Calculated properties

At the rev-vdW-DF2 level, a 2D sheet of ordered CdSe0.5Te0.5 shows a DOS within ~0.2 eV of EF of 0.207 states/eV per atom.

At the r2SCAN meta-GGA level, Hf6AlGaN2 (Amm2) (+1.6% uniaxial strain along [001], other dimensions held) shows a DOS within ~0.2 eV of EF of 0.454 states/eV per atom, a strain-induced change in total energy of 2.999 meV per atom and an applied uniaxial stress (σ > 0 for tension) of 3.737 GPa.

According to r2SCAN meta-GGA, A15 Ti3Ir (Pm-3n, cubic) (uniaxially strained by +2% along [001], zero transverse strain) has a DOS within ~0.2 eV of EF of 1.256 states/eV per atom, a strain-induced change in total energy of 3.514 meV per atom and an applied uniaxial stress (σ > 0 for tension) of 3.655 GPa.

At the DFT (PBEsol) level, Co1 Ni1 Ru6 (Cmmm, orthorhombic) shows a DOS within ~0.2 eV of EF of 1.618 states/eV per atom, a spin polarization around the Fermi energy of -12.60 % and a maximum spin magnetic moment on a single atom of 1.747 Bohr magnetons.

At the optB88-vdW level, Hf3 In3 Ir1 Pd1 (P-6, hexagonal) ((11-20)-plane biaxial strain: +2%) shows a DOS within ~0.2 eV of EF of 0.403 states/eV per atom.

According to WC, Ni2In3 (P-3m1) (-1.5% uniaxial strain along [11-20]) has a DOS within ~0.2 eV of EF of 0.336 states/eV per atom.

At the r2SCAN meta-GGA level, Ag1 La1 Pd4 (F-43m, cubic) shows a DOS within ~0.2 eV of EF of 0.778 states/eV per atom, a Hill shear modulus of 41.55 GPa, an E_VRH of 112.4 GPa, a C11 of 172.4 GPa, a C12 of 104.2 GPa and a C44 of 47.38 GPa.

According to LDA (VWN), Ge2 Mo2 W1 (P4/mbm, tetragonal) (using the Ti2WGe2 cell parameters) has a DOS within ~0.2 eV of EF of 0.826 states/eV per atom.

At the optB86b-vdW level, Cd1 O1 (Fm-3m, cubic) ((001)-plane biaxial strain: +1.6%) shows a DOS within ~0.2 eV of EF of 0.205 states/eV per atom, an average Fermi velocity of 2.195 10⁵ m/s, a strain-induced change in total energy of 3.797 meV per atom and an average in-plane stress (tensile positive) of 2.982 GPa.

At the MVS level, Ba2 In1 P2 (Cmc21, orthorhombic) ((001)-plane biaxial strain: +0.5%) (remark: doubtful) shows a DOS within ~0.2 eV of EF of 0.284 states/eV per atom.

At the GAM level, Ge1 Ni2 Ru3 Si4 (Amm2, orthorhombic) (using the Co3Ni2GeSi4 cell parameters) shows a DOS within ~0.2 eV of EF of 0.213 states/eV per atom.

At the LDA+SOC level, C1 Fe2 Ru1 Zn1 (P4/mmm, tetragonal) (under an applied pressure of 5 GPa) shows a DOS within ~0.2 eV of EF of 0.876 states/eV per atom, a maximum spin magnetic moment on a single atom of 1.502 Bohr magnetons and a largest single-atom μ_orb (magnitude) of 0.041 Bohr magnetons.

At the DFT (PBEsol) level, As1 Bi1 Sb2 Sc4 (P2/m, monoclinic) shows a DOS within ~0.2 eV of EF of 0.190 states/eV per atom.

At the r2SCAN meta-GGA level, PbV2O6 (P-31m) (on the lattice of CaV2O6) shows a DOS within ~0.2 eV of EF of 0.140 states/eV per atom.

At the rev-vdW-DF2 level, Ca1 Li2 Sn2 Y1 (P-3m1, trigonal) shows a DOS within ~0.2 eV of EF of 0.469 states/eV per atom.

At the HSEsol level, Cd2RhAl3 (R-3m) (at 10 GPa) shows a DOS within ~0.2 eV of EF of 0.219 states/eV per atom.